According to rev-vdW-DF2, the reaction of adsorbed cyclo[CCHCH(O)CHCH] with adsorbed O to adsorbed cyclo[CCCH(O)CHCH] and OH on Ru(10-11) (remark: the barrier may be too low, as DFT didn't follow the whole path) has a dTS(C-H), breaking bond of 1.74 angstrom, a H-O separation at the saddle point for the nascent bond of 1.06 angstrom, a magnitude of the TS imaginary frequency with the slab atoms held fixed of 109 1/cm, a net Bader charge of the adsorbate at the transition state of -1.68 e and a change in forward activation energy on including zero-point energy of -0.11 eV. According to DFT-r2SCAN, an O atom (bonded to 2 In and 2 Ga; 2.66 Å from the defect) at interstitial H (charge -1; as H on metal; nearest metals Ga at 1.8 Å, In at 2.0 Å, Ga at 2.9 Å, In at 2.9 Å and In at 3.0 Å) in amorphous InGaZnO4 (remark: such values missed their lab check; a learned potential made the glass; usually not the lowest form at this charge) has a C_Q(¹⁷O) of 3.27 MHz and a ηQ of 0.38. According to scalar-relativistic Hartree-Fock, a neutral Ge atom interacting with a neutral Hf atom in vacuum (lowest electronic state found, relative to the separate atoms) (remark: not checked against measurements; lacks spin-orbit coupling, which matters here) has an interatomic potential energy U(r) at r = 1.6 Å of 14.21 eV, an interatomic potential energy U(r) at r = 1.8 Å of 5.816 eV, an interatomic potential energy U(r) at r = 2 Å of 2.028 eV and an interatomic potential energy U(r) at r = 2.2 Å of -0.047 eV. At the transition-state theory on HSE06-D3(BJ)//r2SCAN+rVV10 with a ωB97M-V cluster correction level, the etch step (*Si)2(*SiH)Si(OH) + HF(g) + H2O(g) → (*Si)(*SiH)SiF(OH) + *SiH + H2O(g) (HF breaking the Si-Si back bond, with H2O as the proton's relay) on Si(100)-(2×1) with one OH and one H on each dimer, all OH on the same side of the dimer row (1.18 nm² cell) (remark: r2SCAN+rVV10 missed its lab check on barriers; a higher saddle may lie on the way) shows a log10 of the surface reaction rate constant in s⁻¹ at 25 °C, from the adsorbed state of -18.5, a log10 of the surface reaction rate constant in s⁻¹ at 250 °C, from the adsorbed state of -5.3 and a log10 of the surface reaction rate constant in s⁻¹ at 600 °C, from the adsorbed state of 1.8. According to rev-vdW-DF2, the band of the Ge-H stretch of GeH bonded to three Ge (one mode per cell) at the reacting site after the step Si2H6(g) → Si2H5* + H* (at neighbouring atoms of two dimers in one row (bare Ge and bare Ge)) on bare germanium (001) surface with a 2×1 reconstruction (2.6 nm² cell) (remark: the product may have lower forms) has a ν̃_harm of 1922 1/cm. According to DFT-PBEsol, Pca2₁ ZrO2 with Sc on 6.25% and V on 6.25% of the cation sites (stress-free, one quasi-random Zr28Sc2V2O64 cell, single domain, axis 1 the long one and 3 along the polarization as counted from fluorite) (remark: not checked against measurements) has an elastic stiffness constant C11 of 255 GPa, an elastic stiffness constant C22 of 338 GPa, an elastic stiffness constant C33 of 349 GPa, an elastic stiffness constant C23 of 115 GPa, an elastic stiffness constant C13 of 79 GPa and an elastic stiffness constant C12 of 97 GPa. At the ωB97M-V/SMD//B3LYP-D4 with no outer waters level, the aqueous conversion of [Ti(C3H4O3)(OH)2(H2O)2] (distorted octahedral, singlet, ligand bound by 1 alcohol O and 1 carboxyl O) to [Ti(C3H5O3)(OH)3] (trigonal bipyramidal, singlet, ligand bound by 1 alcohol OH and 1 carboxyl O, protonated at coordinated alcohol O) (balanced by liquid water; ligand, in any protonation state: L-lactate) (remark: not checked against measurements) shows a standard free energy change ΔG° at 25 °C of 9.5 kJ mol⁻¹. At the r2SCAN ΔSCF on r2SCAN+rVV10 geometries level, an N atom (bonded to 2 C and Zr) of intact adsorbed Zr(NEtMe)4 on bare α-Al2O3 (0001) substrate (coverage 0.73 per nm²) (remark: not checked against measurements) shows a ΔBE(N 1s) vs. N bonded to 2 C and Zr in Zr(NEtMe)4(g) of 0.05 eV, an initial-state part of the N 1s shift (relative to N bonded to 2 C and Zr in gaseous Zr(NEtMe)4) of 0.90 eV and a final-state (screening) part of the N 1s shift (relative to N bonded to 2 C and Zr in gaseous Zr(NEtMe)4) of -0.85 eV. According to r2SCAN+rVV10, P42/nmc-phase Hf0.5Zr0.5O2 (tetragonal) (stress-free, one quasi-random Hf16Zr16O64 cell) has a min(apc, bpc, cpc) of 5.064 angstrom, a bpc (apc ≤ bpc ≤ cpc) of 5.064 angstrom and a longest pseudocubic lattice constant of 5.190 angstrom. According to scalar-relativistic CCSD(T), an isolated pair of neutral O and Cu atoms (lowest electronic state found, relative to the separate atoms) (remark: not checked against measurements) has an interatomic potential energy U(r) at r = 0.4 Å of 902.5 eV, an interatomic potential energy U(r) at r = 0.45 Å of 625.5 eV, an interatomic potential energy U(r) at r = 0.5 Å of 441.6 eV, an interatomic potential energy U(r) at r = 0.6 Å of 233.8 eV, an interatomic potential energy U(r) at r = 0.7 Å of 131.9 eV and an interatomic potential energy U(r) at r = 0.8 Å of 77.30 eV. At the TASK on r2SCAN+rVV10 geometries level, a shorted capacitor of wurtzite Al0.67Sc0.33N (0001) between Mo(110) electrodes (8 cation planes thick, ordered alloy with zigzag chains of the rarer cation, bcc Mo strained to fit the film, abrupt single-domain model, with 1 N added for each outermost cation at its top interface, polarized away from the top interface) (remark: not checked against measurements; an electrode reconstructed) shows an internal electric field along the film normal (positive along the polarization) of -5.3 MV/cm. According to HSE06 + Boltzmann transport with a constant relaxation time, the tungsten nickel phosphide WNiP2 (P63/mmc) (r2SCAN structure) (remark: the same calculation in r2SCAN missed its lab check on Hall coefficients for a constant mean free path) has an ordinary RH (B ∥ a, B → 0, 295 K) of 3.41 ×10⁻¹⁰ m³/C, an ordinary weak-field Hall coefficient at 295 K with the field along the c axis (negative for electron-like carriers) of -13.6 ×10⁻¹⁰ m³/C and an orientationally averaged weak-field ordinary Hall coefficient at 295 K of -2.28 ×10⁻¹⁰ m³/C. At the transition-state theory on r2SCAN+rVV10 level, the reaction RuCp2 → C10H9Ru* + H* (by C-H scission, on the surface's metal atoms; RuCp2 = bis(cyclopentadienyl)ruthenium) at a full inhibitor layer of trimethoxy(propyl)silane (bound by Si(nPr)(OMe)3 → SiC5H13O2* + CH3O*; 1.7 per nm²), less one molecule per cell, on clean TiN(100) (1.78 nm² cell, gas at 10 Pa) (remark: not checked against measurements; from a constrained structure, not a true saddle; other bonds change too; with estimated vibrations) shows a log10 of the reverse rate constant in s⁻¹ at 250 °C of 12.5. At the rev-vdW-DF2//r2SCAN+rVV10 level, the reaction SiH4(g) → SiH3* + H* (dissociative adsorption; SiH3 goes to the P atom and H to the In atom) at the two atoms of one dimer (bare In and bare P) on clean InP(001)-(2×4) with surface heterodimers (2.77 nm² cell) (remark: r2SCAN+rVV10 missed its lab check on barriers) shows an Ea from the adsorbed state of 0.80 eV, a ΔETS with reactants at infinite separation as reference of 0.65 eV, an Ea,rev of 1.21 eV and a maximum uphill energy along the reaction pathway, from any state to any later one of 0.80 eV. At the CCSD(T)//ωB97X-D3(BJ) level, the formation of the RuH⁺/Cl⁻ ion pair in electron collisions with free RuHCl molecules (remark: not checked against measurements; a ground state's spin is unsure) shows a 0 K thermochemical threshold energy of 8.17 eV. At the LAK on r2SCAN geometries level, an O atom (bonded to 2 In and 2 Ga; 3.99 Å from the defect) at interstitial H (charge -1; as a hydroxyl; nearest metals Zn at 2.3 Å, Ga at 2.4 Å, Ga at 2.4 Å, In at 2.8 Å and In at 3.2 Å) in amorphous indium gallium zinc oxide with an atomic ratio of In:Ga:Zn = 1:3:2 (remark: such values missed their lab check; a learned potential made the glass; metals trap two of the electrons, and in HSE06 such forms are almost never as stable as charge +1; includes a lasting rearrangement of the glass) shows a C_Q(¹⁷O) of -1.51 MHz. At the RPBE level, Cu(111) under 1.5% of biaxial compression shows a work function Φ of 4.64 eV. According to DFT-PBEsol, platinum(II,IV) oxide (Pm-3n) (r2SCAN structure) has a ρλ at constant λ of 16.8 ×10⁻¹⁶ Ω m². According to a collision-limit estimate on ωB97M(2)//PBE0-D3(BJ), the gas-phase reaction [ZnClBr]2 → 2 ZnClBr (remark: not checked against measurements) has an upper limit of log10 k∞ (k∞ in s⁻¹) at 200 °C of 7.7, an upper limit of log10 k∞ (k∞ in s⁻¹) at 300 °C of 9.3 and an upper limit of log10 k∞ (k∞ in s⁻¹) at 400 °C of 10.5. At the DFT-PBEsol level, P21/c-phase Hf0.5Zr0.5O2 doped with magnesium (3.12% of cations), with oxygen vacancies on 1.56% of oxygen sites for charge compensation and on another 3.12% without compensation (stress-free, one quasi-random Zr16Hf15MgO61 cell) (remark: not checked against measurements) shows an εr^S (static, mean) of 19.9, a mean optical dielectric constant of 5.77, a minimum principal static dielectric constant (clamped, constant strain) of 16.2, an intermediate principal value of the clamped static dielectric tensor of 20.3 and a highest principal static relative permittivity at constant strain of 23.0. According to B2GP-PLYP-D3(BJ)//ωB97X-D3(BJ), the dissociative attachment process e + ZrF2(OH) → F⁻ + ZrF(OH) in the gas phase (remark: not checked against measurements; a ground state's spin is unsure) has a 0 K thermochemical threshold energy of 3.60 eV. At the ωB97M-V//ωB97X-D3(BJ) level, the formation of the OsOF3⁺/F⁻ ion pair in electron collisions with free OsOF4 molecules (remark: not checked against measurements) shows a 0 K thermochemical threshold energy of 10.98 eV. According to B3LYP-D4/C-PCM with 12 explicit outer waters, the aqueous [PdCl(H2O)3]⁺ ion (square planar, singlet) has an average palladium–chlorine bond length of 2.314 angstrom, an average Pd–OH₂ bond length of 2.053 angstrom, a no. of H-bonds donated to outer H₂O of 6 and a number of HOH···solute hydrogen bonds from the outer waters of 3. At the r2SCAN-D4//ωB97X-D3(BJ) level, the gas-phase dissociative ionization e⁻ + SiMe3(NMe2) → SiMe3 + NMe2⁺ + 2 e⁻ (remark: not checked against measurements; a ground state's spin is unsure; the ion is taken intact, though it has a lower isomer) shows a 0 K thermochemical threshold energy of 12.31 eV. According to DFT-HSE06, an In atom (bonded to 4 P at 2.52 Å; 7.7 Å into the In0.5Ga0.5P from the interface) in a stack of pseudomorphic In0.5Ga0.5P on GaAs(001) (remark: one small model of the interface; the alloy is an ordered stand-in) has a q_In (IAO, ground state) of 0.30 e. According to ωB97X-D3(BJ), gaseous Bi(OH)3 (name: trihydroxobismuth) has a center-to-ligand Bi-O separation of 2.049 angstrom and an O–Bi–O valence angle of 95 °. At the scalar-relativistic PBE0 level, a neutral In atom interacting with a neutral W atom in vacuum (lowest electronic state found, head-on collision, by centre-of-mass energy) (remark: not checked against measurements) shows a distance of closest approach r0 at E = 300 eV of 0.979 angstrom, a distance of closest approach r0 at E = 1000 eV of 0.737 angstrom and a distance of closest approach r0 at E = 3000 eV of 0.543 angstrom. According to transition-state theory on r2SCAN+rVV10, the reaction Si-CH3 + HCl → Si-Cl + CH4 of one molecule with one Si-CH3 bond in organosilicate glass (SiCOH) with CH3/Si = 1/3 (Si30C10O55H30 model) (at one 1.84 Å bond picked for a low transition state, with the attacked Si bonded to 3 O and 1 C, and the leaving C to 3 H and 1 Si at angles of 110°, 111° and 112° to the bond) (remark: not checked against measurements; the glass is a bond-switching model; may be several orders of magnitude too high; no tunnelling or back reaction) has a log10(k/s⁻¹) at 25 °C, with the molecule already next to the bond of -21.4 and a log10 of the number of reactions per bond per second at 25 °C when equilibrated with the gas at 1 bar of -21.9. According to DFT-r2SCAN, a regular O atom near the interface of HfO2/SiO2 on Si(001) (2.2 Å into the amorphous SiO2 from interface 4, the lower (001) face of Si against SiO2, total charge +1, reaction: H in a bond of the channel → H on the interface's O) (remark: one path at one site in one model; only H's modes are counted; not checked against measurements) has a ZPE correction to the forward barrier (H) of -0.093 eV, a ZPE correction to the forward barrier (D) of -0.066 eV, a zero-point contribution to the barrier of the back reaction with hydrogen of -0.195 eV, a zero-point correction to the reverse barrier with deuterium of -0.138 eV, a reaction ZPE change, products minus reactants, with ¹H of 0.102 eV and a ZPE(final state) − ZPE(initial state), D isotope of 0.072 eV. At the optB88-vdW//rev-vdW-DF2 level, dissociation of adsorbed SiH2Cl2 into SiHCl2* and H* on Si-terminated t-WSi2(112) (tetragonal) (remark: the same calculation in rev-vdW-DF2 missed its lab check) shows a barrier height from the adsorbed reactant to the transition state of 0.33 eV and a saddle-point energy with respect to the gaseous reactant of -0.13 eV. According to r2SCAN+rVV10, the band of the O-H stretch of OH bonded to Ta (3 modes per cell) on amorphous Ta2O5 surface model (OH coverage = 4.7 nm⁻²) (1.3 nm² cell) (remark: one small patch, and a learned potential made the glass) has a bond length averaged over the stretching bonds of 0.961 angstrom and a Cartesian harmonic force constant k coupling the two atoms along their bond of 50.3 eV/Å². At the scalar-relativistic CCSD(T) level, a neutral Zn atom interacting with a neutral Sb atom in vacuum (lowest electronic state found, relative to the separate atoms) (remark: not checked against measurements) shows an interatomic potential energy U(r) at r = 0.8 Å of 443.9 eV, an interatomic potential energy U(r) at r = 0.9 Å of 275.1 eV, an interatomic potential energy U(r) at r = 1 Å of 169.0 eV, an interatomic potential energy U(r) at r = 1.1 Å of 105.1 eV, an interatomic potential energy U(r) at r = 1.2 Å of 66.70 eV and an interatomic potential energy U(r) at r = 1.3 Å of 42.90 eV.